rVV10 run on CuAg7S4 in Cm (remark: doubtful: the cell and its end members may not have kept one structure) finished: energy of mixing from Cu2S and Ag2S in the C2/m structure = -14.48 meV/atom